At the LDA (VWN) level, rhombohedral SrCaPt₃Zn (space group R3m) (pressure: 20 GPa) shows a density of states within about 0.2 eV of the Fermi level of 0.252 states/eV per atom.
According to HSE06, tetragonal Ti₂Nb₂C₃ (space group I4/mmm) (same cell size and shape as Ti₂W₂C₃) has a density of states within about 0.2 eV of the Fermi level of 0.416 states/eV per atom.
At the OFR2 level, orthorhombic Sc₂Ru₂Al (space group Immm) (-0.8% (001) biaxial strain) shows a density of states within about 0.2 eV of the Fermi level of 0.706 states/eV per atom.
At the mBEEF level, cubic La₂CuGe (space group Fm3̄m) shows a density of states within about 0.2 eV of the Fermi level of 0.904 states/eV per atom and a mean Fermi velocity of 2.704 10⁵ m/s.
According to MS-PBEl, Zr2RhAu (space group P4/mmm) has a density of states within about 0.2 eV of the Fermi level of 1.019 states/eV per atom and a mean Fermi velocity of 4.745 10⁵ m/s.
According to PBEsol+SOC, tetragonal NbRu₂Cu (space group P4/mmm) has a density of states within about 0.2 eV of the Fermi level of 1.032 states/eV per atom.
According to PBEsol, cubic AgIn₂ (space group Fm3̄m) has a density of states within about 0.2 eV of the Fermi level of 0.357 states/eV per atom, a mean Fermi velocity of 12.56 10⁵ m/s, a Drude plasma energy (mean over directions) of 8.004 eV and a resistivity times mean free path, ρλ (mean over directions) of 10.02 10⁻¹⁶ Ω m².
At the LDA level, hexagonal TiNbCAs (space group P6₃mc) shows a density of states within about 0.2 eV of the Fermi level of 0.250 states/eV per atom.
According to GAM, MoPt2-type VNi₂ has a density of states within about 0.2 eV of the Fermi level of 0.961 states/eV per atom and a mean Fermi velocity of 3.086 10⁵ m/s.
At the r2SCAN+D3(BJ)-ATM+SOC level, tetragonal GaGe₂Sb (space group I4̄2d) shows a density of states within about 0.2 eV of the Fermi level of 0.013 states/eV per atom.
According to LDA, trigonal In₄NP₂Sb (space group P3m1) has a density of states within about 0.2 eV of the Fermi level of 0.124 states/eV per atom.
According to LDA, MnPd5 (space group Cmmm) has a density of states within about 0.2 eV of the Fermi level of 1.246 states/eV per atom, a spin polarisation near the Fermi level of 15.65 % and a largest spin moment on one atom of 3.769 μB.
According to SCAN+rVV10, orthorhombic MnB (space group Cmcm) has a density of states within about 0.2 eV of the Fermi level of 0.304 states/eV per atom, a mean Fermi velocity of 3.322 10⁵ m/s, a spin polarisation near the Fermi level of 2.74 % and a largest spin moment on one atom of 2.245 μB.
At the r²SCAN level, orthorhombic LaGe₅ (space group Immm) (+2.25% (100) biaxial strain) shows a density of states within about 0.2 eV of the Fermi level of 0.413 states/eV per atom, an energy relative to the unstrained cell of 9.658 meV/atom and a mean in-plane stress, positive in tension of 3.126 GPa.
At the HSE06 level, monoclinic ScBiS₂ (space group C2/c) (ε = -2.4% along [010], all other strain components zero) shows a density of states within about 0.2 eV of the Fermi level of 0.122 states/eV per atom, an energy relative to the unstrained cell of 4.733 meV/atom and a uniaxial stress, positive in tension of -2.566 GPa.
According to r²SCAN, Ba2SrRuO6 (space group I4/m) (-1% biaxial strain in the (001) plane) (remark: not the ground state) has a density of states within about 0.2 eV of the Fermi level of 0.423 states/eV per atom, a spin polarisation near the Fermi level of 99.99 %, a largest spin moment on one atom of 1.186 μB, an energy relative to the unstrained cell of 1.598 meV/atom and a mean in-plane stress, positive in tension of -1.956 GPa.
According to r²SCAN, monoclinic Hg₂Pd₃ (space group C2/m) has a density of states within about 0.2 eV of the Fermi level of 0.384 states/eV per atom, a shear modulus (Hill average) of 30.69 GPa, a Young's modulus (Hill average) of 85.58 GPa, a Poisson's ratio (Hill average) of 0.395, a longitudinal speed of sound in a polycrystal of 3.533 km/s and a transverse speed of sound in a polycrystal of 1.475 km/s.
According to SCAN, trigonal RaCd₂Bi₂ (space group P3̄m1) has a density of states within about 0.2 eV of the Fermi level of 0.075 states/eV per atom.
According to HISS, orthorhombic NbMo₅ (space group Cmmm) (remark: doubtful: the k-mesh, or the interpolation on it, may be too coarse) has a density of states within about 0.2 eV of the Fermi level of 0.401 states/eV per atom.
According to MS-B86bl, hexagonal SrPdAs (space group P6₃/mmc) has a density of states within about 0.2 eV of the Fermi level of 0.607 states/eV per atom.
According to revTPSS, Sn3Ge3C4 (space group R3m) has a density of states within about 0.2 eV of the Fermi level of 0.258 states/eV per atom.
At the rVV10 level, Ta2Se (space group P4/nmm) (+2.4% uniaxial strain along [100]) shows a density of states within about 0.2 eV of the Fermi level of 0.649 states/eV per atom, an energy relative to the unstrained cell of 5.324 meV/atom and a uniaxial stress, positive in tension of 3.687 GPa.
At the TASK level, trigonal TaNb₄CN₄ (space group P3m1) shows a density of states within about 0.2 eV of the Fermi level of 0.266 states/eV per atom.
According to HSE06, CaCo2SiPb (space group I4mm) has a density of states within about 0.2 eV of the Fermi level of 0.222 states/eV per atom.
At the WC level, monoclinic Ti₂Zr₂N₃ (space group C2/m) shows a density of states within about 0.2 eV of the Fermi level of 0.383 states/eV per atom.
According to HSE06, Mg2InN (space group R-3m) has a density of states within about 0.2 eV of the Fermi level of 0.169 states/eV per atom, a mean Fermi velocity of 6.368 10⁵ m/s, a shear modulus (Hill average) of 34.73 GPa, a Young's modulus (Hill average) of 88.48 GPa, an elastic constant C11 of 178.7 GPa and an elastic constant C12 of 43.74 GPa.
According to LDA, tetragonal TiZr₂Si₂ (space group P4/mbm) has a density of states within about 0.2 eV of the Fermi level of 0.979 states/eV per atom.
At the HISS level, orthorhombic BaAu₂InS₄ (space group I222) shows a density of states within about 0.2 eV of the Fermi level of 0.260 states/eV per atom.
According to MS-PBEl, cubic YMgLa₂ (space group Fm3̄m) has a density of states within about 0.2 eV of the Fermi level of 1.229 states/eV per atom and a mean Fermi velocity of 3.184 10⁵ m/s.
According to HSE06, rhombohedral VPbO₂ (space group R3̄m) (remark: doubtful: the cells may be in different spin or electronic states, so their differences needn't come from the stated change) has a density of states within about 0.2 eV of the Fermi level of 0.105 states/eV per atom and a spin polarisation near the Fermi level of 23.52 %.
At the LDA level, trigonal Pt₃Zn₂Sb (space group P3̄m1) (same cell size and shape as Rh₃Zn₂Sb) shows a density of states within about 0.2 eV of the Fermi level of 0.340 states/eV per atom.
At the LDA level, hexagonal NiSi (space group P6₃/mmc) shows a density of states within about 0.2 eV of the Fermi level of 0.424 states/eV per atom and a mean Fermi velocity of 7.333 10⁵ m/s.